Calculated properties

## CaNiSi2 [#194], -1% axial strain in the [0001] direction
DFT (LDA) results
electronic DOS in a window of about ±0.2 eV centered on the Fermi energy: 0.317 states/eV per atom

## VPtGe [#11]
MS-PBEl results
electronic DOS in a window of about ±0.2 eV centered on the Fermi energy: 0.485 states/eV per atom

## VAg2 [#71]
BEEF-vdW results
remark: not the ground state; doubtful
electronic DOS in a window of about ±0.2 eV centered on the Fermi energy: 1.286 states/eV per atom
average band velocity magnitude at E_F: 1.910 10⁵ m/s

## Fe3Ni [#166]
WC results
electronic DOS in a window of about ±0.2 eV centered on the Fermi energy: 0.925 states/eV per atom
average band velocity magnitude at E_F: 3.116 10⁵ m/s
electron spin polarization in an energy window around E_F: -45.95 %
highest spin moment of any atom: 2.568 μB

## AuAg2Se2 [#12]
DFT-PBEsol results
electronic DOS in a window of about ±0.2 eV centered on the Fermi energy: 0.191 states/eV per atom

## Ag5Cu3 [I4mm], -3% uniaxial strain along [100]
r²SCAN+SOC results
electronic DOS in a window of about ±0.2 eV centered on the Fermi energy: 0.252 states/eV per atom

## 1T-NbSe2, +1.2% axial strain in the [11-20] direction
r²SCAN+D3(BJ) results
electronic DOS in a window of about ±0.2 eV centered on the Fermi energy: 0.609 states/eV per atom
average band velocity magnitude at E_F: 4.487 10⁵ m/s
energy difference ΔE with respect to the unstrained lattice: 1.185 meV atom⁻¹
stress along the uniaxial loading direction (positive for tension): 1.435 GPa

## MoRuCo4 [#216]
DFT-PBEsol results
remark: doubtful
electronic DOS in a window of about ±0.2 eV centered on the Fermi energy: 1.577 states/eV per atom
highest spin moment of any atom: 1.345 μB

## Y3PdCd2 [#164]
rev-vdW-DF2 results
electronic DOS in a window of about ±0.2 eV centered on the Fermi energy: 0.634 states/eV per atom

## Hf3S4Te2 [#12]
optB86b-vdW results
electronic DOS in a window of about ±0.2 eV centered on the Fermi energy: 0.147 states/eV per atom

## TmMg3 [Pm-3m], on the lattice of TmIn3
DFT-PBEsol results
electronic DOS in a window of about ±0.2 eV centered on the Fermi energy: 3.175 states/eV per atom
average band velocity magnitude at E_F: 1.273 10⁵ m/s
electron spin polarization in an energy window around E_F: -75.98 %
highest spin moment of any atom: 1.284 μB

## Rh3NiAl6 [Amm2]
BEEF-vdW results
electronic DOS in a window of about ±0.2 eV centered on the Fermi energy: 0.452 states/eV per atom

## Hf2Mo [#12]
DFT-HSE06 results
electronic DOS in a window of about ±0.2 eV centered on the Fermi energy: 0.594 states/eV per atom

## Cu2HgGeSeTe3 [#8]
WC results
electronic DOS in a window of about ±0.2 eV centered on the Fermi energy: 0.064 states/eV per atom

## PbCdSnTe3 [#156]
DFT-PBEsol results
electronic DOS in a window of about ±0.2 eV centered on the Fermi energy: 0.103 states/eV per atom
isotropic shear modulus μ (Hill approximation): 19.80 GPa
E_Hill: 52.33 GPa
second-order elastic constant C11: 75.85 GPa
second-order elastic constant C12: 33.11 GPa
second-order elastic constant C13: 39.20 GPa

## ScCu3P2 [#164]
DFT-r2SCAN results
electronic DOS in a window of about ±0.2 eV centered on the Fermi energy: 0.081 states/eV per atom
isotropic shear modulus μ (Hill approximation): 34.15 GPa
E_Hill: 93.95 GPa
second-order elastic constant C11: 240.7 GPa
second-order elastic constant C12: 117.6 GPa
second-order elastic constant C13: 80.13 GPa

## In4Sb [#164], cell parameters taken from In4Bi
DFT (LDA) results
electronic DOS in a window of about ±0.2 eV centered on the Fermi energy: 0.425 states/eV per atom

## Mg4Sn3 [#71], at 1.5 GPa
DFT-HSE06 results
electronic DOS in a window of about ±0.2 eV centered on the Fermi energy: 0.312 states/eV per atom

## Sn2ZrSe5Te [P3m1]
rev-vdW-DF2 results
electronic DOS in a window of about ±0.2 eV centered on the Fermi energy: 0.194 states/eV per atom

## SnSTe [P2/m]
DFT (LDA) results
electronic DOS in a window of about ±0.2 eV centered on the Fermi energy: 0.227 states/eV per atom

## ordered Ta0.5Nb0.5Rh3 [#123], biaxially strained by -4.5% in the (001) plane, cell otherwise fixed
DFT-r2SCAN results
electronic DOS in a window of about ±0.2 eV centered on the Fermi energy: 0.445 states/eV per atom
energy difference ΔE with respect to the unstrained lattice: 137.7 meV atom⁻¹
mean biaxial stress (tension positive): -37.57 GPa

## Ta2Mo2AgCu3 [#99]
SG4 results
electronic DOS in a window of about ±0.2 eV centered on the Fermi energy: 0.811 states/eV per atom

## Cu3Au-type PtCu3, +1% isotropic strain within the (110) plane
vdW-DF results
electronic DOS in a window of about ±0.2 eV centered on the Fermi energy: 0.390 states/eV per atom

## Ti4C3O [#166]
DFT-PBEsol results
electronic DOS in a window of about ±0.2 eV centered on the Fermi energy: 0.384 states/eV per atom

## BaMg2Au2 [#139], +1.5% strain along [001], no Poisson relaxation
DFT-PBEsol results
electronic DOS in a window of about ±0.2 eV centered on the Fermi energy: 0.479 states/eV per atom
energy difference ΔE with respect to the unstrained lattice: 1.073 meV atom⁻¹
stress along the uniaxial loading direction (positive for tension): 1.097 GPa

## ordered ZnGa0.5Al0.5 [#12], +2.4% isotropic strain within the (001) plane
DFT-HSE06 results
remark: doubtful: the k-mesh, or the interpolation on it, may be too coarse
electronic DOS in a window of about ±0.2 eV centered on the Fermi energy: 0.273 states/eV per atom
average band velocity magnitude at E_F: 13.76 10⁵ m/s

## NiAs-type VS [#194], at 5 GPa
DFT-r2SCAN results
electronic DOS in a window of about ±0.2 eV centered on the Fermi energy: 0.707 states/eV per atom
average band velocity magnitude at E_F: 3.775 10⁵ m/s

## CeNi3B2 [#191]
DFT (LDA) results
electronic DOS in a window of about ±0.2 eV centered on the Fermi energy: 1.454 states/eV per atom

## GeSeTe [#71], at 4.5 GPa
rVV10 results
electronic DOS in a window of about ±0.2 eV centered on the Fermi energy: 0.397 states/eV per atom

## Au2Ag6As [#71]
DFT-HSE06 results
electronic DOS in a window of about ±0.2 eV centered on the Fermi energy: 0.250 states/eV per atom

## WRu3CoSi5 [#99], +1.2% isotropic strain within the (001) plane
mBEEF results
electronic DOS in a window of about ±0.2 eV centered on the Fermi energy: 0.465 states/eV per atom

## ordered In1.5Ga0.5S2Te [#8]
DFT-PBEsol results
remark: doubtful: the average over energy may be far from the value at the Fermi level itself, and can even change the other way
electronic DOS in a window of about ±0.2 eV centered on the Fermi energy: 0.084 states/eV per atom